Calculations on I atom transfer from adsorbed SiCl₂I to the Si-terminated TaSi₂(101̄2) surface, leaving SiCl₂* with harmonic transition-state theory on optB88-vdW//rev-vdW-DF2 (remark: the same calculation in rev-vdW-DF2 missed its lab check on barriers) yield a 200 °C forward rate constant, log10(k/s⁻¹) of 11.7, a 300 °C forward rate constant, log10(k/s⁻¹) of 11.9 and a 400 °C forward rate constant, log10(k/s⁻¹) of 12.0. With harmonic transition-state theory on RPBE//rev-vdW-DF2, we obtain for the CH₂CHCHCCH₂* → CH₂CCHCCH₂* + H* step on the Si-terminated PtSi(011) slab (axes b < a < c) a 200 °C forward rate constant, log10(k/s⁻¹) of -7.1, a 300 °C forward rate constant, log10(k/s⁻¹) of -3.6, a 400 °C forward rate constant, log10(k/s⁻¹) of -1.2, a log10 kb (s⁻¹ per site, unit coverages) at 300 °C of 2.4 and a log10 γ at 300 °C, γ = reaction probability per gas-surface collision of -5.5. Calculations on the surface reaction between MoCl₅* and SiH₃* giving MoCl₄* and SiH₃Cl* on molybdenum (110) with harmonic transition-state theory on optB88-vdW//rev-vdW-DF2 (remark: the same calculation in rev-vdW-DF2 missed its lab check on barriers; only an estimate, as no saddle converged; further bonds break past the saddle) yield a 200 °C forward rate constant per site at unit coverages, log10(k/s⁻¹) of 6.3, a 300 °C forward rate constant per site at unit coverages, log10(k/s⁻¹) of 7.3, a 400 °C forward rate constant per site at unit coverages, log10(k/s⁻¹) of 8.1 and a log10 kb (s⁻¹ per site, unit coverages) at 300 °C of 3.7. With harmonic transition-state theory on rev-vdW-DF2, we obtain for the reaction NH* + O* → OH* + N* on N/Ti-terminated TiN(100) (remark: this method missed its lab check on barriers) a 200 °C forward rate constant per site at unit coverages, log10(k/s⁻¹) of 0.7, a 300 °C forward rate constant per site at unit coverages, log10(k/s⁻¹) of 2.7, a 400 °C forward rate constant per site at unit coverages, log10(k/s⁻¹) of 4.0 and a log10 kb (s⁻¹ per site, unit coverages) at 300 °C of 10.6. Calculations on adsorbed NH + adsorbed O → adsorbed OH + adsorbed N over W(110) with harmonic transition-state theory on rev-vdW-DF2 (remark: this method missed its lab check on barriers) yield a 200 °C forward rate constant per site at unit coverages, log10(k/s⁻¹) of -3.4, a 300 °C forward rate constant per site at unit coverages, log10(k/s⁻¹) of -0.5, a 400 °C forward rate constant per site at unit coverages, log10(k/s⁻¹) of 1.5 and a log10 kb (s⁻¹ per site, unit coverages) at 300 °C of 8.5. With harmonic transition-state theory on r2SCAN+rVV10//rev-vdW-DF2, we obtain for the reaction Ru(CH2CHCHCH2)(PhEt)* + O* → Ru(CH2CHCHCH2)* + cyclo[C(CH2CH3)CH(O)CHCHCHCH]* on Ru(10-11) (PhEt: ethylbenzene) (remark: the same calculation in rev-vdW-DF2 missed its lab check on barriers; a lower path, on which other bonds change too, may exist; further bonds break past the saddle) a 200 °C forward rate constant per site at unit coverages, log10(k/s⁻¹) of -28.4, a 300 °C forward rate constant per site at unit coverages, log10(k/s⁻¹) of -20.9, a 400 °C forward rate constant per site at unit coverages, log10(k/s⁻¹) of -15.6 and a log10 kb (s⁻¹ per site, unit coverages) at 300 °C of -12.1. Calculations on H atom transfer from adsorbed CH₃CH₂CH to the Si-terminated NiSi₂(111) surface, leaving CH₃CH₂C* with harmonic transition-state theory on RPBE//rev-vdW-DF2 yield a 200 °C forward rate constant, log10(k/s⁻¹) of -1.4, a 300 °C forward rate constant, log10(k/s⁻¹) of 1.2, a 400 °C forward rate constant, log10(k/s⁻¹) of 3.0 and a log10 kb (s⁻¹ per site, unit coverages) at 300 °C of 5.2. Calculations on the splitting of CH₃C(C)CH* into CH₃CC* and CH* on the Mo₅Si₃(110) surface with silicon as the outermost layer with harmonic transition-state theory on optB88-vdW//rev-vdW-DF2 (remark: the same calculation in rev-vdW-DF2 missed its lab check on barriers) yield a 200 °C forward rate constant, log10(k/s⁻¹) of 4.7, a 300 °C forward rate constant, log10(k/s⁻¹) of 6.1, a 400 °C forward rate constant, log10(k/s⁻¹) of 7.1 and a log10 kb (s⁻¹ per site, unit coverages) at 300 °C of 4.1. Calculations on the reaction Al(dmap)* → Al* + dmap* on Ni(111) (dmap: 1-dimethylamino-2-propoxide) with harmonic transition-state theory on RPBE//rev-vdW-DF2 (remark: DFT didn't follow the whole path) yield a 200 °C forward rate constant, log10(k/s⁻¹) of -16.6, a 300 °C forward rate constant, log10(k/s⁻¹) of -11.6, a 400 °C forward rate constant, log10(k/s⁻¹) of -8.1 and a log10 kb (s⁻¹ per site, unit coverages) at 300 °C of 7.7. Calculations on Co(CH₂CHCH₂)* + O* → Co* + CH₂CHCH₂O* on Co(0001) with harmonic transition-state theory on optB88-vdW//rev-vdW-DF2 (remark: the same calculation in rev-vdW-DF2 missed its lab check on barriers; the saddle is only one stage's, and another may be higher; DFT didn't follow the whole path) yield a 200 °C forward rate constant per site at unit coverages, log10(k/s⁻¹) of -3.8, a 300 °C forward rate constant per site at unit coverages, log10(k/s⁻¹) of -0.9, a 400 °C forward rate constant per site at unit coverages, log10(k/s⁻¹) of 1.2 and a log10 kb (s⁻¹ per site, unit coverages) at 300 °C of 5.6. Calculations on the splitting of Ta(C₂H₄)F₄* into TaF₄* and C₂H₄* on the Al₃Ta(110) surface with aluminum as the outermost layer with harmonic transition-state theory on optB88-vdW//rev-vdW-DF2 (remark: the same calculation in rev-vdW-DF2 missed its lab check on barriers) yield a 200 °C forward rate constant, log10(k/s⁻¹) of 4.9, a 300 °C forward rate constant, log10(k/s⁻¹) of 6.6, a 400 °C forward rate constant, log10(k/s⁻¹) of 7.7 and a log10 kb (s⁻¹ per site, unit coverages) at 300 °C of 8.5. With harmonic transition-state theory on RPBE//rev-vdW-DF2, we obtain for the reaction Ni(CO)4* → Ni(CO)3* + CO* on Al/Ni-terminated NiAl(110) precovered with 3.2 CH3 per nm² (0.94 nm² cell) (remark: it may split as it lands; may be too fast, as any rise to the separated fragments isn't counted) a 200 °C forward rate constant, log10(k/s⁻¹) of 12.3, a 300 °C forward rate constant, log10(k/s⁻¹) of 12.3 and a 400 °C forward rate constant, log10(k/s⁻¹) of 12.4. With harmonic transition-state theory on optB88-vdW//rev-vdW-DF2, we obtain for the reaction CH3CH2OH* + Cl* → CH3CH2O* + HCl* on Rh(111) precovered with 6.0 Cl per nm² (1.01 nm² cell) (remark: the same calculation in rev-vdW-DF2 missed its lab check on clean surfaces' barriers) a 200 °C forward rate constant per site at unit coverages, log10(k/s⁻¹) of -3.7, a 300 °C forward rate constant per site at unit coverages, log10(k/s⁻¹) of -1.0, a 400 °C forward rate constant per site at unit coverages, log10(k/s⁻¹) of 0.9 and a log10 kb (s⁻¹ per site, unit coverages) at 300 °C of 6.8. Calculations on the reaction NO* → N* + O* on Al-terminated RuAl(100) with harmonic transition-state theory on optB88-vdW//rev-vdW-DF2 (remark: the same calculation in rev-vdW-DF2 missed its lab check on barriers) yield a 200 °C forward rate constant, log10(k/s⁻¹) of 13.0, a 300 °C forward rate constant, log10(k/s⁻¹) of 13.1, a 400 °C forward rate constant, log10(k/s⁻¹) of 13.1 and a log10 kb (s⁻¹ per site, unit coverages) at 300 °C of -4.1. Calculations on the reaction CH3CH2CH2CH* → CH3CH2CH2C* + H* on Si-terminated CoSi2(111) with harmonic transition-state theory on RPBE//rev-vdW-DF2 yield a 200 °C forward rate constant, log10(k/s⁻¹) of 0.0, a 300 °C forward rate constant, log10(k/s⁻¹) of 2.3, a 400 °C forward rate constant, log10(k/s⁻¹) of 4.0 and a log10 kb (s⁻¹ per site, unit coverages) at 300 °C of 6.9. With harmonic transition-state theory on optB88-vdW//rev-vdW-DF2, we obtain for the reaction H2O* → OH* + H* on Ir(211) (remark: the same calculation in rev-vdW-DF2 missed its lab check on barriers) a 200 °C forward rate constant, log10(k/s⁻¹) of 6.9, a 300 °C forward rate constant, log10(k/s⁻¹) of 7.8, a 400 °C forward rate constant, log10(k/s⁻¹) of 8.4, a log10 kb (s⁻¹ per site, unit coverages) at 300 °C of 1.9 and a log10 γ at 300 °C, γ = reaction probability per gas-surface collision of -1.3.